When a (110) film of Mg2Cr2O7 (about 15 Å thick (on the ordered crystal's own axes)) is calculated with DFT (PBEsol), the lattice constant a is 4.917 Å, the lattice constant b is 5.331 Å, the mean distance to the nearest neighbour is 1.749 Å and the height between the outermost atoms is 14.16 Å. When KHgTlTe in F-43m is calculated with TASK, the hole mass (harmonic mean over directions) is 1.702 m_e. When YLu2Sc3Pd6 in Immm is calculated with r2SCAN meta-GGA, the lattice constant a is 4.772 Å, the lattice constant b is 6.736 Å, the lattice constant c is 14.32 Å, the density is 8.745 g/cm³, the mean distance to the nearest neighbour is 2.886 Å and the mean distance from Lu to its 8 nearest neighbours is 2.904 Å. We ran r2SCAN meta-GGA on Ir substituting for Rh in V6RhPt in Pm-3 (1-in-4 replacement) and found that its lattice constant a is 4.766 Å, its mean distance from the doped site to its 12 nearest neighbours is 2.657 Å and its change in volume per atom is 0.066 %. We ran PET-OMat-S (machine-learned potential) on CuGe3As4 in Pmn21 and found that its shear modulus (Hill average) is 18.51 GPa, its Young's modulus (Hill average) is 49.99 GPa, its Poisson's ratio (Hill average) is 0.350, its longitudinal speed of sound in a polycrystal is 3.978 km/s, its transverse speed of sound in a polycrystal is 1.909 km/s and its elastic Debye temperature is 222.3 K. When Co substituting for Au in Nb3Au2 in I4/mmm (10% Co doping) is calculated with r2SCAN meta-GGA, the density of states within about 0.4 eV of the Fermi level is 0.690 states/eV per atom. When the (110) surface of Hf3TaMn4 in P4/mmm (4.4 Å film) is calculated with DFT (PBEsol), the density of states within about 0.2 eV of the Fermi level is 1.224 states/eV per atom, the spin polarisation near the Fermi level is -40.80 % and the largest spin moment on one atom is 2.022 μB. When Sr3Ag9In2 in C2/m is calculated with DFT (PBEsol), the density of states within about 0.4 eV of the Fermi level is 0.425 states/eV per atom. When BaAg in Pnma is calculated with SOGGA (remark: doubtful: it includes the strain energy of another functional's geometry), the formation energy is -0.18 eV per atom. We ran DFT (PBEsol) on a La4YSn3(100) slab in I4/mcm (film thickness 12.4 Å) and found that its density of states within about 0.2 eV of the Fermi level is 1.072 states/eV per atom. When Ga substituting for Al in Cs2AlF5 in P4/mmm (1 in 4) is calculated with DFT (PBEsol), the substitution energy is 3.50 eV. When SrPt2InSb in P21/m is calculated with r2SCAN meta-GGA, the shortest distance between two atoms is 2.616 Å. When a neutral missing Al atom (next to 6 Al, 2 Co, 2 Ir and 4 Ni) in IrCoNiAl3 in Amm2 (supercell size: 24 atoms, reference: pure elements) is calculated with HSE06 hybrid DFT (remark: doubtful: it includes the strain energy of another functional's geometry), the formation energy is 3.22 eV. When neutral Hf on the Zn site (next to 8 Hf) in Hf6MnZn5 in Immm (24 atoms/cell) is calculated with DFT (PBEsol), the density of states within about 0.4 eV of the Fermi level is 0.797 states/eV per atom, the spin polarisation near the Fermi level is -1.52 %, the net spin moment of the cell is 0.589 μB and the largest spin moment on one atom is 0.166 μB. We ran HSE06 hybrid DFT on NbWPtAl3 in R3m and found that its volume is 15.0 Å³ per atom. When a TaRh(101) slab in P4/mmm (film thickness 4.6 Å) is calculated with HISS+SOC (remark: doubtful: it includes the strain energy of another functional's geometry), the surface energy is 2.48 J/m². When an AgCd2GaSe4(010) slab in Cm (film thickness 6.3 Å) is calculated with HSE06 hybrid DFT, the ionization energy is 6.00 eV. When Mg substituting for Na (site 1 of 2) in Na2PbCdCl6 in R3 (1 in 8) is calculated with HSE06 hybrid DFT (remark: doubtful), the substitution energy is 1.58 eV. When As substituting for Sn in Ca4ZnSn2 in R-3m (1-in-8 replacement) is calculated with r2SCAN meta-GGA (remark: doubtful: two programs disagree under PBEsol), the net spin moment of the cell is 1 μB. We ran r2SCAN meta-GGA on V6MnIn in Pm-3 and found that its lattice constant a is 4.782 Å. When an α-quartz GeO2(10-11) slab (film thickness 10.3 Å) is calculated with r2SCAN meta-GGA, the ionization energy is 7.82 eV. When ordered Y2Si1.5Ge1.5 in Cm is calculated with r2SCAN meta-GGA, the volume is 21.0 Å³ per atom. When N substituting for O (2-fold site) in Ag3AsO4 in P-1 (1-in-16 replacement) is calculated with SCAN+rVV10, the largest spin moment on one atom is 0.214 μB. When an Ag5Cu(010) slab in Amm2 (film thickness 8.4 Å) is calculated with HSE12 (remark: doubtful: it includes the strain energy of another functional's geometry), the surface energy is 0.93 J/m².